Within PBE0-D3(BJ) on r2SCAN+rVV10 geometries, one Kr atom in hydrogenated amorphous carbon with 36 atomic percent hydrogen (simulated as C<sub>96</sub>H<sub>54</sub>) (remark: not checked against measurements; the glass is a bond-switching model) is found to have a barrier to permeation (highest point of the easiest path through the glass, relative to the free gas, median over 5 cells) of 2.69 eV and a barrier to diffusion (highest point of the easiest path through the glass, relative to the lowest site, median over 5 cells) of 2.69 eV.

Within r2SCAN+rVV10, 12.5 cat.% Gd + 6.25 cat.% Ge co-doped tetragonal Hf<sub>0.5</sub>Zr<sub>0.5</sub>O<sub>2</sub> (P42/nmc) with compensating O vacancies on 3.12% of O sites (stress-free, one quasi-random Hf13Zr13Gd4Ge2O62 cell) (remark: not checked against measurements; the tetragonal cell is distorted, and is tetragonal only on average) is found to have a mean optical permittivity of 4.77.

the TiCl<sub>3</sub> + I channel of gas-phase TiCl<sub>3</sub>I dissociation was studied in r2SCAN-D4//ωB97X-D3(BJ) (remark: not checked against measurements), where its bond dissociation energy at 0 K equals 2.69 eV.

gaseous Al(OH) (name: hydroxoaluminium) was studied in ωB97M-V without VV10//ωB97X-D3(BJ) (remark: not checked against measurements), where its mean static electronic polarizability equals 6.63 Å³.

The etch step (*Ge)(*GeH)(*Si)SiH + H(g) → (*Ge)(*GeH)SiH2 + *Si• (H• breaking the Si-Si back bond) on Si0.5Ge0.5(100)-(2×1), with one H on each dimer atom (at a site with one Si that starts bonded to H at 1.49, Si at 2.36, Ge at 2.40 and Ge at 2.45 Å, whose 2.36 Å bond breaks, 1.22 nm² cell) was studied in HSE06-D3(BJ)//r2SCAN+rVV10 with a ωB97M-V cluster correction (remark: not checked against measurements; one random arrangement of the alloy), where its reaction energy (from the separated reactants to the product) equals -1.02 eV.

Within r2SCAN+rVV10, the (100) surface of tetragonal (P42/nmc) HfO2 (indexed on the primitive cell, with water at a chemical potential of -1.0 eV from a free molecule's energy at 0 K, lowest termination found) (remark: this method missed its lab check) is found to have a surface energy of 1.14 J/m².

Within r2SCAN+rVV10, wurtzite AlN with Sc on 16.7% of the cation sites ((0001) film at +1% biaxial strain, one quasi-random Al40Sc8N48 cell, lowest unconstrained path found for polarization reversal in 48 formula units) is found to have a volume per cation site (at the transition state) of 22.38 Å³, a c/a ratio (at the transition state) of 1.560 and a theoretical band gap (at the transition state) of 3.85 eV.

Within RPBE//r2SCAN+rVV10, 4H-SiC(0001), with one H on each top Si atom, after adsorbing 12.2 H per nm² (0.98 nm² cell) (remark: a rebuilt layer, which a real surface needn't reach; on the hexagonally stacked one of this polytype's two terraces; r2SCAN+rVV10 missed its lab check on level shifts) is found to have a shift of the vacuum level from the unmodified surface (against the potential deep in the slab) of -0.31 eV.